Formula & Case & Functional & Remark & Result \\
\hline
perovskite phase of CaHfO$_{3}$ & biaxially strained (001) film, ε = +1%, space group P21/m & DFT (PBEsol) & not checked against measurements & lowest zone-center optical phonon (20-atom cell, no LO-TO splitting) 79 cm-1; highest zone-center optical phonon (20-atom cell, no LO-TO splitting) 781 cm-1 \\
monolayer of GeS isostructural with SnS & at +4% strain along the zigzag axis with the other axis held, uniform polarization reversal at fixed lattice, s is the path length over all atoms & r²SCAN+rVV10 & not checked against measurements & energy relative to the start at s = 0.21 Å 89.1 meV per 4-atom cell; energy relative to the start at s = 0.44 Å 343.8 meV per 4-atom cell; energy relative to the start at s = 0.72 Å 537.9 meV per 4-atom cell; energy relative to the start at s = 1.21 Å 253.9 meV per 4-atom cell; energy relative to the start at s = 1.51 Å 226.8 meV per 4-atom cell \\
H-passivated Si(100)-2×1 with each dimer atom bonded to one H & reaction GeCl4 → GeCl3* + Cl* (opening one of the surface's Si-Si bonds), 1.18 nm² supercell & ωB97M-V//r²SCAN+rVV10 & not checked against measurements & reaction energy (from the separated reactants to the adsorbed products) -1.02 eV \\
low-density a-InGaZnO$_{4}$ model with ρ = 5.53 g·cm⁻³ & Ga atom (bonded to 4 O; 2.76 Å from the defect) at interstitial H (charge -1; as a hydroxyl; nearest metals Ga at 2.3 Å, Zn at 2.4 Å, Zn at 2.7 Å, Ga at 2.8 Å and In at 2.9 Å) & r2SCAN meta-GGA & not checked against measurements; a learned potential made the glass; metals trap two of the electrons, and in HSE06 such forms are almost never as stable as charge +1; without the cell's charged background, about 0.2 eV higher per unit of positive charge; with the core hole its sign may differ & initial-state Ga 1s binding-energy shift (relative to its element's mean in the defect-free film) 0.14 eV; initial-state Ga 1s binding-energy shift (relative to the same atom without the defect) 0.32 eV \\
gas-phase reaction e + C$_{2}$F$_{5}$COF → CF$_{3}$CF$_{2}$CO + F⁺ + 2e & parent molecule: pentafluoropropionyl fluoride & B2GP-PLYP-D3(BJ)//ωB97X-D3(BJ) & this method's mean absolute error is over its lab check's limit & thermochemical threshold energy at 0 K 22.31 eV \\
amorphous In-Ga-Zn oxide (In:Ga:Zn = 1:1:4) & metal with a share of the trapped electrons at an O vacancy (charge 0) & r2SCAN meta-GGA & such values missed their lab check; a learned potential made the glass & size of the quadrupole coupling C_Q of ⁶⁷Zn (mean over 13 sites where that is Zn) 21.5 MHz; size of the quadrupole coupling C_Q of ⁶⁷Zn (lowest of 13 sites where that is Zn) 5.5 MHz; size of the quadrupole coupling C_Q of ⁶⁷Zn (highest of 13 sites where that is Zn) 39.0 MHz; scatter (1σ) of the size of the quadrupole coupling C_Q of ⁶⁷Zn (over 13 sites where that is Zn) 10.7 MHz \\
the gas-phase reaction GaMe2(NHiPr) → GaMe2 + NHiPr & - & a collision-limit estimate on r²SCAN-D4//PBE0-D3(BJ) & not checked against measurements & log10 of an upper bound on the high-pressure rate constant in s⁻¹ (200 °C) -17.9; log10 of an upper bound on the high-pressure rate constant in s⁻¹ (300 °C) -11.3; log10 of an upper bound on the high-pressure rate constant in s⁻¹ (400 °C) -6.6 \\
sinoite (Si$_{2}$ON$_{2}$) & bismuth-on-silicon substitution (Bi$_{Si}$) & r2SCAN meta-GGA & - & Bader charge of the Bi atom (defect charge +1) 2.23 e; Bader charge of the Bi atom (defect charge -1) 1.77 e; Bader charge of the Bi atom (defect charge -4) 0.72 e \\
reaction RhCl(PF3)2* + AlCl2* → Rh(PF3)2* + AlCl3* on the Al/Rh-terminated RhAl(110) surface & - & optB88-vdW//rev-vdW-DF2 & the same calculation in rev-vdW-DF2 missed its lab check; a lower minimum lies just before the saddle; the top lies below the separated reactants or products & activation barrier from the separately adsorbed reactants -0.10 eV \\
amorphous In-Zn mixed oxide with a molar In-to-Zn ratio of 1:3 & 14 O atoms (those within 4 Å of the defect) at an O vacancy (charge 0; the missing O was bonded to 1 In and 3 Zn; nearest metals Zn at 1.7 Å, In at 1.9 Å, Zn at 2.1 Å, Zn at 2.4 Å and Zn at 3.2 Å) & r2SCAN meta-GGA & not checked against measurements; a learned potential made the glass; it may ionize in a larger cell & mean initial-state O 1s binding-energy shift (relative to the same atoms without the defect) 0.03 eV \\
bare Ru(0001) versus amorphous InGaZnO4 with 6.9 OH per nm² & initial uptake of tricarbonyl(trimethylenemethane)ruthenium after the inhibitor (dimethylamino)trimethylsilane (100 Pa; a layer with a one-molecule gap in each cell wherever it stays), precursor at 10 Pa & transition-state theory on r²SCAN+rVV10 (no better than guessing on published processes) & this method missed its lab check on sticking probabilities; first steps on ideal surfaces, not a film's selectivity; one patch of a glass that a learned potential made; the limits are for a further step that takes 1 s or no time; the slab has a lower form; this approach missed its lab check on selectivity; uptake on InGaZnO4 is rough; uptake on Ru(0001) may be too high & lower limit of log10 of the uptake rate on Ru(0001) over that on InGaZnO4 (150 °C) 20.6; lower limit of log10 of the uptake rate on Ru(0001) over that on InGaZnO4 (250 °C) 17.6; lower limit of log10 of the uptake rate on Ru(0001) over that on InGaZnO4 (350 °C) 15.5; upper limit of log10 of the uptake rate on Ru(0001) over that on InGaZnO4 (150 °C) 27.2; upper limit of log10 of the uptake rate on Ru(0001) over that on InGaZnO4 (250 °C) 22.8; upper limit of log10 of the uptake rate on Ru(0001) over that on InGaZnO4 (350 °C) 19.9 \\
ring cleavage of surface-bound cyclo[C(CC)CHCH(O)CHCH] to give the open-chain species CHCHCH(O)CHCCC* on Ru(10$\bar{1}$1) & - & r²SCAN+rVV10//rev-vdW-DF2 & not checked against measurements & reaction energy (each species adsorbed separately) 0.35 eV \\
CH$_{3}$CH(CH$_{3}$)NC(CH$_{3}$)NC(CH$_{2}$)CH$_{3}$ + O → CH$_{3}$CH(CH$_{2}$)NC(CH$_{3}$)NC(CH$_{2}$)CH$_{3}$ + OH reaction with all species adsorbed on Cu(111) & - & rev-vdW-DF2 & not checked against measurements & reaction energy (each species adsorbed separately) 0.14 eV \\
amorphous Ga-Zn mixed oxide with a molar Ga-to-Zn ratio of 1:1 & H atom (neighbours Zn at 1.60 Å (which has 3 O), Zn at 1.92 Å (3 O); nearest O at 2.51 and 2.68 Å) at an O vacancy holding one H (charge -1; as H on metal; the missing O was bonded to 1 Ga and 3 Zn; nearest metals Ga at 1.5 Å, Zn at 1.7 Å, Zn at 1.8 Å, Zn at 2.0 Å and Ga at 3.3 Å) & r2SCAN meta-GGA & such values missed their lab check, which had only other elements; a learned potential made the glass; metals trap two of the electrons, and in HSE06 such forms are almost never as stable as charge +1 & quadrupole coupling C_Q of ²H 0.049 MHz; field-gradient asymmetry η 0.49 \\
isolated neutral Ti–Sn diatomic system & lowest-energy electronic solution found, head-on encounter, energy as E$_{CM}$ & scalar-relativistic CCSD(T) & not checked against measurements & distance of closest approach (at 3000 eV) 0.4205 Å \\
a-Ga$_{2}$O$_{3}$ & Ga atom (neighbours O at 1.85, 1.91 and 1.94 Å; H at 1.58 Å; nearest metal Ga at 2.69 Å; 1.58 Å from the defect) at interstitial H (charge -1; as H on metal; nearest metals Ga at 1.6 Å, Ga at 2.1 Å, Ga at 2.8 Å, Ga at 2.8 Å and Ga at 3.5 Å) & HSE06 on r²SCAN geometries & such values missed their lab check; a learned potential made the glass; usually not the lowest form at this charge & quadrupole coupling C_Q of ⁷¹Ga -22.3 MHz; field-gradient asymmetry η 0.30 \\
free-standing (112) slab of tetragonal (P42/nmc) HfO$_{2}$ with 16 cation layers & Miller indices referred to a 3.6 × 3.6 × 5.2 Å cell, clean surface, symmetry-constrained & r²SCAN+rVV10 & not checked against measurements; keeps its phase only while its symmetry is held & mean cation Bader charge in cation layer 1 (counted from the surface, mean of both faces) 2.59 e; mean cation Bader charge in cation layer 2 (counted from the surface, mean of both faces) 2.65 e; mean cation Bader charge in cation layer 3 (counted from the surface, mean of both faces) 2.67 e; mean cation Bader charge in cation layer 4 (counted from the surface, mean of both faces) 2.68 e; mean cation Bader charge in cation layer 5 (counted from the surface, mean of both faces) 2.68 e; mean cation Bader charge in cation layer 6 (counted from the surface, mean of both faces) 2.67 e \\
a-Al$_{2}$O$_{3}$ with an OH site density of 7.2 sites/nm² & reaction O-H* + CoCp2 → O-Co(C5H5)* + CpH (CoCp2 = bis(cyclopentadienyl)cobalt), 1.11 nm² supercell & r²SCAN+rVV10 & not checked against measurements; its electronic state is in doubt; one patch of a glass that a learned potential made; the slab has a lower form & reaction energy (from the separated reactants to the separated products) 0.87 eV; desorption energy of the gaseous product 0.92 eV \\
gas-phase reaction Ru(dmap)3 + H2O → Ru(OH)(dmap)2 + Hdmap & dmap: 1-dimethylamino-2-propoxo & PBE0-D3(BJ) & - & magnitude of the transition state's imaginary frequency 724 cm-1; O-H distance in the transition state (breaking bond) 1.283 Å; Ru-O distance in the transition state (breaking bond) 2.130 Å; O-H distance in the transition state (forming bond) 1.153 Å; Ru-O distance in the transition state (forming bond) 2.142 Å \\
a-SiO$_{2}$ with an OH site density of 4.1 sites/nm² & reaction O-H* + MoCl5 → O-MoCl4* + HCl at a full inhibitor layer of benzotriazole (bound by benzotriazole + OH* → C6H4N3* + H2O; 2.1 per nm²), supercell area 1.45 nm², p$_{gas}$ = 10 Pa & transition-state theory on optB88-vdW//r²SCAN+rVV10 & not checked against measurements; one patch of a glass that a learned potential made; the slab has a lower form; with estimated vibrations & Arrhenius activation energy of the reaction from the adsorbed state (400 °C) 0.93 eV; log10 of the rate constant of the reaction from the adsorbed state in s⁻¹ (400 °C) 6.2; log10 of the reverse rate constant in s⁻¹ (400 °C) 9.8; log10 of the reaction probability per collision (400 °C) -3.6 \\
amorphous Ga-Zn oxide (Ga:Zn = 1:2) & O atom (bonded to 4 Zn; 3.88 Å from the defect) at interstitial H (charge +1; as a hydroxyl; nearest metals Ga at 2.4 Å, Zn at 2.5 Å, Zn at 2.5 Å, Zn at 2.6 Å and Zn at 2.8 Å) & r2SCAN meta-GGA & not checked against measurements; a learned potential made the glass; includes a lasting rearrangement of the glass; without the cell's charged background, about 0.2 eV higher per unit of positive charge; with the core hole its sign may differ & initial-state O 1s binding-energy shift (relative to its element's mean in the defect-free film) -0.36 eV; initial-state O 1s binding-energy shift (relative to the same atom without the defect) 0.04 eV \\
bare (010) surface of NiSi (space group Pnma, b < a and b < c) & surface Ni atom (bonded to 4 Si, and to S of the adsorbate; 0.1 Å above the adsorbate-free surface's top heavy atom) beside reacted SOCl2 (split into OS (on Ni and Si) and 2 × Cl (on Si)), coverage 0.89 × 10¹⁴ cm⁻² & RPBE ΔSCF on r²SCAN+rVV10 geometries & its lab check passed, but had no case like this; the thin slab distorts; the surface is metastable, as it has a lower form; other products may be lower & core-level Ni 2p3/2 binding-energy shift (relative to the substrate's own line) -0.72 eV \\
transition state for diffusion of O into the Al-terminated γ-TiAl(110) surface & indices of the four-atom cell, the most weakly bound atom of an adsorbed layer of 4.4 O atoms/nm² (3 per cell), with the others left on the surface, between its most stable site up to 2.15 Å deep and that 2.15 to 5 Å deep & rev-vdW-DF2 & - & vibrational frequency of O in the fixed host (lower of two modes across the path) 348 cm⁻¹; vibrational frequency of O in the fixed host (higher of two modes across the path) 652 cm⁻¹ \\
electron-impact fragmentation of NiI$_{2}$ gas into the cation NiI⁺ and the atomic anion I⁻ & - & r²SCAN-D4//ωB97X-D3(BJ) & not checked against measurements; a ground state's spin is unsure & thermochemical threshold energy at 0 K 8.12 eV \\
the second intermediate in the aqueous cleavage of the Si-O bond of Si(OH)2F-OH by HF with H3O⁺ & 3 further explicit waters, etchant at 1 mol/L, its parts already together, associative path; at this point: adduct & B3LYP-D4/C-PCM & - & Si-O distance (bond to the leaving group) 1.865 Å \\
polar orthorhombic (Pca21) Hf0.5Zr0.5O2 with La on 12.5% of the cation sites, Si on 6.25% of the cation sites and compensating vacancies on 3.12% of the O sites & stress-free, one quasi-random Hf13Zr13La4Si2O62 cell & DFT (PBEsol) & not checked against measurements & mean optical permittivity 5.05 \\
O vacancy with 2 of its neighboring O swapped for 2 N, near the a-Al$_{2}$O$_{3}$/a-InGaZnO$_{4}$ interface & z = 2.4 Å into amorphous InGaZnO$_{4}$, with z = 0 at interface 1 & TASK & one site in one model; a metastable level in HSE06; the glass itself may hold the carrier; a nearby site is lower; a lower state of another sort isn't counted; the defect moves or rebonds away from this site; includes a wider rearrangement of the stack; the same calculation in HSE06 missed its lab check & transition level above valence band of amorphous InGaZnO4 (+2/+1) 2.05 eV; transition level above valence band of amorphous InGaZnO4 (+1/0) 0.07 eV \\
gaseous Si(NHMe) & name: (methylamido)silicon & binary-encounter-Bethe (BEB) theory on Hartree-Fock orbitals with an ωB97M-V threshold & not checked against measurements & total electron-impact ionization cross section at 50 eV 9.03 Å²; total electron-impact ionization cross section at 70 eV 9.13 Å²; total electron-impact ionization cross section at 100 eV 8.57 Å²; total electron-impact ionization cross section at 200 eV 6.50 Å²; total electron-impact ionization cross section at 500 eV 3.69 Å²; total electron-impact ionization cross section at 1000 eV 2.21 Å² \\
amorphous multicomponent oxide with In, Ga and Zn cations in a mole ratio of 2:1:2 & Zn atom (bonded to 5 O; 3.38 Å from the defect) at interstitial H (charge +1; as a hydroxyl; nearest metals Ga at 2.3 Å, Zn at 2.4 Å, Ga at 2.5 Å, Ga at 2.9 Å and In at 3.3 Å) & LAK on r²SCAN geometries & such values missed their lab check; a learned potential made the glass; includes a lasting rearrangement of the glass & quadrupole coupling C_Q of ⁶⁷Zn -19.4 MHz \\
reaction Al(C$_{2}$H$_{5}$)$_{3}$F* + IrF$_{5}$* → Al(C$_{2}$H$_{5}$)$_{2}$F* + Ir(C$_{2}$H$_{5}$)F$_{5}$* on the Al/Ir-terminated IrAl(110) surface & - & RPBE//rev-vdW-DF2 & a bond is so stretched that an adsorbate may be little more than its pieces; a lower path, on which other bonds change too, may exist; a lower minimum lies just before the saddle; only an estimate, as no saddle converged; further bonds break past the saddle & activation barrier from the separately adsorbed reactants 2.48 eV \\
a-In$_{2}$O$_{3}$ & In atom (with a share of the trapped electrons; neighbours O at 2.07, 2.12, 2.17 and 2.50 Å; nearest metal In at 2.89 Å; 1.9 Å from the defect) at an O vacancy holding one H (charge -1; as H on metal; the missing O was bonded to 3 In; nearest metals In at 1.4 Å, In at 1.9 Å, In at 2.3 Å, In at 3.1 Å and In at 3.8 Å) & HSE06 ΔSCF on r²SCAN geometries & not checked against measurements; a learned potential made the glass; metals trap two of the electrons, and in HSE06 such forms are almost never as stable as charge +1; without the cell's charged background, about 0.2 eV higher per unit of positive charge & core-level In 3d binding-energy shift (relative to its element's mean in the defect-free film) -0.40 eV \\
clean Co(0001) & surface Co atom (bonded to 9 Co, and to Si of the adsorbate; 0.1 Å above the adsorbate-free surface's top heavy atom; one of 2 alike) beside reacted SiHMe3 (split into C3H9Si (on Co) and H (on Co)), coverage 1.19 × 10¹⁴ cm⁻² & r²SCAN ΔSCF on r²SCAN+rVV10 geometries & its lab check passed, but had no case like this; other products may be lower; about the mean of a spin-split line & core-level Co 2p3/2 binding-energy shift (relative to the substrate's own line) -0.12 eV; initial-state part of the Co 2p3/2 shift (relative to the substrate's own line) -0.12 eV; final-state (screening) part of the Co 2p3/2 shift (relative to the substrate's own line) 0.00 eV \\